Calculated properties

Formula  System  Functional  Remark  Molecular adsorption energy, E(surface + molecule) − E(surface) − E(molecule) [eV]
methyl-functionalized amorphous SiO<sub>2</sub> (model of SiOCH) with 2.8 Si-CH<sub>3</sub>/nm² and 1.4 OH/nm²  RuO4 adsorbed on a full inhibitor layer of HCOOH (bound by HCOOH + OH* → CHO2* + H2O; 1.4 per nm²), 1.45 nm² periodic slab model  rev-vdW-DF2//r²SCAN+rVV10  not checked against measurements; one patch of a glass that a learned potential made; the slab may have a lower form  -0.39
amorphous Si3N4 with 4.3 NH2 and 4.3 NH per nm²  bis(cyclopentadienyl)ruthenium adsorbed, 1.16 nm² cell  r²SCAN+rVV10  not checked against measurements; one patch of a glass that a learned potential made; the slab has a lower form  -0.82
clean Ru(0001)  HfI4 adsorbed on a full inhibitor layer of pyridine (bound by pyridine → pyridine*; 2.5 per nm²), less one molecule per cell,, 1.57 nm² periodic slab model  optB88-vdW//r²SCAN+rVV10  not checked against measurements; the inhibitors move aside, over an unknown barrier  -3.63
clean W(110)  SiH3(NSi2H6) adsorbed on a full inhibitor layer of aniline (bound by aniline → C6H6N* + ½ H2; 2.0 per nm²), less one molecule per cell,, 1.48 nm² periodic slab model  rev-vdW-DF2//r²SCAN+rVV10  not checked against measurements  -5.47
TiN(111) covered by a complete O layer continuing the N sublattice, with H on one third of the O atoms  butanethiol adsorbed, 0.93 nm² periodic slab model  rev-vdW-DF2//r²SCAN+rVV10  not checked against measurements  -0.79
amorphous MoO<sub>3</sub> with an OH density of 4.1 nm⁻², as a model of native Mo oxide  HfCl4 adsorbed on a full inhibitor layer of butylphosphonic acid (bound by BuPO3H2 + OH* → PC4H10O3* + H2O; 3.4 per nm²), less one molecule per cell,, 1.46 nm² periodic slab model  HSE06-D3(BJ)//r²SCAN+rVV10  not checked against measurements; includes a rearrangement of the surface; one patch of a glass that a learned potential made; the reference layer relaxed to a lower form  -1.19
clean Mo(110)  Mo(CO)6 adsorbed on a full inhibitor layer of benzotriazole (bound by benzotriazole → C6H5N3*; 2.0 per nm²), less one molecule per cell,, 1.54 nm² periodic slab model  rev-vdW-DF2//r²SCAN+rVV10  not checked against measurements; the adsorbed molecule has taken so much charge that it has all but reacted  -4.81
clean Cu(111)  RuO4 adsorbed on a full inhibitor layer of (dimethylamino)dimethyl(octyl)silane (bound by SiMe2(nOct)(NMe2) → SiC12H28N* + ½ H2; 1.3 per nm²), 1.48 nm² periodic slab model  optB88-vdW//r²SCAN+rVV10  not checked against measurements  -3.08
amorphous Al<sub>2</sub>O<sub>3</sub> with 7.2×10¹⁴ OH/cm²  MoCl5 adsorbed on a full inhibitor layer of iodoethane (bound by EtI + H* → C2H5* + HI; 4.5 per nm²), 1.11 nm² periodic slab model  rev-vdW-DF2//r²SCAN+rVV10  not checked against measurements; one patch of a glass that a learned potential made; the slab has a lower form  -1.10
amorphous HfO<sub>2</sub> with 6.7×10¹⁴ OH/cm²  butylphosphonic acid adsorbed, 1.19 nm² periodic slab model  ωB97M-V//r²SCAN+rVV10  not checked against measurements; one patch of a glass that a learned potential made  -2.15
clean Pt(111)  HfCl4 adsorbed on a full inhibitor layer of bis(dimethylamino)dimethylsilane (bound by SiMe2(NMe2)2 → SiC6H17N2* + ½ H2; 1.2 per nm²), less one molecule per cell,, 1.67 nm² periodic slab model  rev-vdW-DF2//r²SCAN+rVV10  not checked against measurements; a better pose may have been missed  -1.98
AlN(0001), with NH2 on three in four of the top Al atoms and NH3 on the rest  tetrakis(tert-butoxo)hafnium adsorbed, 1.00 nm² cell  r²SCAN+rVV10  not checked against measurements; crowded by its periodic images; the polar slab has an unscreened field  -1.13